Simulation summary

Within MACE-MPA-0+D3(BJ) (machine-learned potential), a neutral O interstitial in GaAl5N6 (Cm) (36-atom cell, from the pure elements) is found to have a formation energy of 1.18 eV.